Simulation summary

| Crystal | Space group | System | Method | Result |
|---|---|---|---|---|
| FeTe₂Zn | P4̄m2 | +1.2% (001) biaxial strain | rev-vdW-DF2 | maximum atom-resolved spin moment 2.730 μ_B; strain energy E_s 0.970 meV atom⁻¹; average of the two in-plane principal stresses (tension taken as positive) 0.527 GPa |
| P₂TiV | Imm2 | - | SevenNet-0 (machine-learned potential) | cell volume per atom 14.4 Å3/atom |